Crystal & Case & Functional & Remark & Result \\
\hline
Cd_In-substituted γ-InSe (R3m) at an Cd fraction of 3.12% on the In site, 5.3×10²⁰ cm⁻³ & layered bulk, q = 0 dopants in a periodic supercell, site adjacent to 3 Se and 1 In on the −z side of its layer, cell fixed at the host r2SCAN+rVV10 lattice, dopant site 3m, spin-orbit coupling not included & r²SCAN on r²SCAN+rVV10 geometries & the same calculation in HSE06 missed its lab check; another form is close in energy, and other methods may prefer it & computed shift in band-gap energy when the undoped host is given as many holes, balanced by a uniform negative background charge 0.017 eV; upward shift of the absorption onset energy (pristine host, same hole density, uniform neutralising background) 0.627 eV; m*_h,opt of the undoped host at matched carrier density with jellium compensation 0.551 m_e; unscreened plasma frequency ħω_p (undoped host, same hole density, compensating jellium) 1.15 eV \\
In2O3 in the Ia-3 structure with 3.12% substitution of In by P (9.5×10²⁰ cm⁻³) & periodic supercell, dopant charge state q = 0, site next to 6 O, undoped r2SCAN cell parameters, site point group 2, SOC not included & HSE06 on r²SCAN geometries & this method missed its lab check & computed energy gap change of the dopant-free host with an equal number of excess electrons in a homogeneous neutralizing background -0.215 eV; optical bandgap increase of the undoped host with as many excess electrons in a homogeneous neutralizing background 1.595 eV; electron effective mass from the plasma frequency (undoped host in jellium, same n) 0.426 m_e; unscreened free-carrier plasma energy of the undoped crystal with as many electrons and a uniform neutralising background 2.48 eV \\
wurtzite CdS (P63mc) with Ga on 1.39% of the Cd sites (2.8×10²⁰ cm⁻³) & periodic array of neutral dopants, at the undoped r2SCAN+rVV10 lattice, no spin-orbit coupling & TASK on r²SCAN geometries & the same calculation in HSE06 missed its lab check & computed energy gap change of the dopant-free host with an equal number of excess electrons in a homogeneous neutralizing background -0.026 eV; optical bandgap increase of the undoped host with as many excess electrons in a homogeneous neutralizing background 0.640 eV; electron effective mass from the plasma frequency (undoped host in jellium, same n) 0.330 m_e; unscreened free-carrier plasma energy of the undoped crystal with as many electrons and a uniform neutralising background 1.08 eV \\
heavily doped InGaZnO4 (R3m) in which 1.4×10²¹ tantalum atoms per cm³ replace 11.1% of the zinc atoms & host crystal with unmixed Ga and Zn layers at its undoped r2SCAN lattice constants, regularly spaced neutral dopants on sites with mirror symmetry only, without spin-orbit effects & r2SCAN & the same calculation in HSE06 missed its lab check; another form is close in energy, and other methods may prefer it & computed energy gap change of the dopant-free host with an equal number of excess electrons in a homogeneous neutralizing background 0.009 eV; optical bandgap increase of the undoped host with as many excess electrons in a homogeneous neutralizing background 1.902 eV; electron effective mass from the plasma frequency (undoped host in jellium, same n) 0.632 m_e; unscreened free-carrier plasma energy of the undoped crystal with as many electrons and a uniform neutralising background 2.44 eV \\
Ga-site-doped GaSb (F-43m) with 5.5×10²⁰ Sn atoms per cm³ (3.12% of that sublattice) & without spin-orbit coupling, r2SCAN+rVV10 cell size and shape kept as before doping, periodically spaced neutral dopants & LAK on r²SCAN geometries & the same calculation in HSE06 missed its lab check & computed energy gap change of the dopant-free host with an equal number of excess electrons in a homogeneous neutralizing background -0.005 eV \\
GaSb (F-43m) with Sn on 6.25% of the Ga sites (1.1×10²¹ cm⁻³) & periodic array of neutral dopants, at the undoped r2SCAN+rVV10 lattice, no spin-orbit coupling & LAK on r²SCAN geometries & the same calculation in HSE06 missed its lab check & computed energy gap change of the dopant-free host with an equal number of excess electrons in a homogeneous neutralizing background -0.008 eV \\
Sb-site-doped InSb (F-43m) with 9.0×10²⁰ S atoms per cm³ (6.25% of that sublattice) & without spin-orbit coupling, r2SCAN+rVV10 cell size and shape kept as before doping, periodically spaced neutral dopants & LAK on r²SCAN geometries & the same calculation in HSE06 missed its lab check & computed energy gap change of the dopant-free host with an equal number of excess electrons in a homogeneous neutralizing background -0.010 eV \\
hexagonal 2H-MoS2 (P63/mmc) with Mo sites 3.12% occupied by Ta (5.8×10²⁰ dopants/cm³) & layered bulk, periodic dopants (q = 0), undoped r2SCAN+rVV10 cell, w/o SOC & LAK on r²SCAN+rVV10 geometries & the same calculation in HSE06 missed its lab check & computed shift in band-gap energy when the undoped host is given as many holes, balanced by a uniform negative background charge 0.003 eV; m*_h,opt of the undoped host at matched carrier density with jellium compensation 0.838 m_e; unscreened plasma frequency ħω_p (undoped host, same hole density, compensating jellium) 0.974 eV \\
Ga_Cd-doped wurtzite CdS (P63mc, 6.25% of Cd sites, 1.2×10²¹ cm⁻³) & without spin-orbit coupling, r2SCAN+rVV10 cell size and shape kept as before doping, periodically spaced neutral dopants & HSE06 on r²SCAN geometries & this method missed its lab check & computed energy gap change of the dopant-free host with an equal number of excess electrons in a homogeneous neutralizing background -0.145 eV; optical bandgap increase of the undoped host with as many excess electrons in a homogeneous neutralizing background 1.535 eV; electron effective mass from the plasma frequency (undoped host in jellium, same n) 0.469 m_e; unscreened free-carrier plasma energy of the undoped crystal with as many electrons and a uniform neutralising background 1.92 eV \\
substitutionally Se-doped InAlP2 (P-4m2, 1.56% of P sites, 3.4×10²⁰ cm⁻³) & ordered alloy, periodically repeated neutral dopants, lattice constants fixed at the undoped r2SCAN values, no SOC & r2SCAN & the same calculation in HSE06 missed its lab check & computed energy gap change of the dopant-free host with an equal number of excess electrons in a homogeneous neutralizing background -0.005 eV \\
Al-site-doped AlSb (F-43m) with 2.7×10²⁰ Zn atoms per cm³ (1.56% of that sublattice) & without spin-orbit coupling, r2SCAN+rVV10 cell size and shape kept as before doping, periodically spaced neutral dopants & TASK on r²SCAN geometries & the same calculation in HSE06 missed its lab check & computed shift in band-gap energy when the undoped host is given as many holes, balanced by a uniform negative background charge 0.010 eV; m*_h,opt of the undoped host at matched carrier density with jellium compensation 0.395 m_e; unscreened plasma frequency ħω_p (undoped host, same hole density, compensating jellium) 0.967 eV \\
Cl_S-doped wurtzite CdS (P63mc, 6.25% of S sites, 1.2×10²¹ cm⁻³) & without spin-orbit coupling, r2SCAN+rVV10 cell size and shape kept as before doping, periodically spaced neutral dopants & TASK on r²SCAN geometries & the same calculation in HSE06 missed its lab check & computed energy gap change of the dopant-free host with an equal number of excess electrons in a homogeneous neutralizing background -0.106 eV; optical bandgap increase of the undoped host with as many excess electrons in a homogeneous neutralizing background 1.230 eV; electron effective mass from the plasma frequency (undoped host in jellium, same n) 0.521 m_e; unscreened free-carrier plasma energy of the undoped crystal with as many electrons and a uniform neutralising background 1.82 eV \\
B-site-doped BAs (F-43m) with 5.7×10²⁰ Sn atoms per cm³ (1.56% of that sublattice) & non-SOC calculation, ordered array of neutral impurities, host at its undoped r2SCAN lattice constants & LAK on r²SCAN geometries & the same calculation in HSE06 missed its lab check & computed energy gap change of the dopant-free host with an equal number of excess electrons in a homogeneous neutralizing background -0.004 eV; electron effective mass from the plasma frequency (undoped host in jellium, same n) 0.335 m_e; unscreened free-carrier plasma energy of the undoped crystal with as many electrons and a uniform neutralising background 1.53 eV \\